Task: estimate the LDA result for LiNbO3-type TiMgO3 (+2.25% uniaxial deformation along [1-100], cell otherwise fixed) (remark: doubtful).
Answer: effective mass of electrons 2.03 m_0